Calculated properties

With r2SCAN+U, we obtain for tetragonal CrSr₂O₃Cl (P4/nmm, tetragonal) a volume of 15.6 Å³ per atom.
With r2SCAN, from the optical spectrum, we obtain for trigonal InVNbC (P-3m1, trigonal) a plasma energy of the free electrons of 3.12 eV.
With r2SCAN+rVV10, we obtain for rhombohedral Dy₃Se₂ (R-3m, rhombohedral) (remark: 4f moments left out) a magnetic moment of 0.20 μB per atom.
Calculations on Ca3In2Ge3O12 (Ia-3d) with r2SCANh yield a formation energy of -2.43 eV per atom.
Calculations on CdZnGe2P4 (I-4) (temperature: 300, carriers: holes, doping: 19) with AMSET in r2SCAN with spin-orbit coupling yield a mobility of holes at 300 K by AMSET of 272 cm²/(V s) and a Seebeck coefficient with 10¹⁹ holes per cm³ at 300 K by AMSET of 315 μV/K.
With r2SCAN, we obtain for orthorhombic MoZrGe (Pnma, orthorhombic) a volume of 17.5 Å³ per atom.
Calculations on tetragonal SnMgCu₂Te₄ (I-4, tetragonal) with r2SCAN+rVV10 yield a bulk modulus of 50 GPa.
Calculations on the (110) surface of orthorhombic aluminum oxyfluoride (Pnma, orthorhombic) with r2SCAN+rVV10 yield a surface energy of 1.44 J/m².
With r2SCAN, we obtain for the (130) surface of orthorhombic AlZnTa (Cmcm, orthorhombic) a work function of 4.47 eV.
With the bands' velocities (r2SCAN, with PBEsol's spin-orbit correction), we obtain for ThRu3C (Pm-3m) a plasma energy in r2SCAN, with any correction for spin-orbit coupling of 4.58 eV.
Calculations on monoclinic Ta₄BS₅ (C2/m, monoclinic) with r2SCAN yield a contrast of the reflectance between polarisations at 555 nm of 6 points.
With LDA, we obtain for tetragonal RuNi₈ (I4/mmm, tetragonal) a shear modulus of 115 GPa and a Young's modulus of 300 GPa.
With derived from AMSET without the carriers' screening of phonons (r2SCAN's bands fitted to HSE06's, with spin-orbit coupling), and from the phonons' Boltzmann equation (r2SCAN), we obtain for Cu2CdSiSeS3 (Pmn21) (temperature: 300) a peak figure of merit with electrons at 600 K for the lattice scaled from 300 K of 0.167.
With r2SCAN, we obtain for the (010) surface of monoclinic Ca₃Li₄Si₂N₆ (C2/m, monoclinic) an ionization energy of 2.94 eV.
With strained cells' levels (r2SCAN, without spin-orbit coupling), we obtain for olivine-type Mg₂GeSe₄ a holes' deformation potential of 1.9 eV.
Calculations on the (51-2) surface of monoclinic HgAgTlSe₃ (Cm, monoclinic) with r2SCAN+rVV10 yield a surface energy of 0.36 J/m².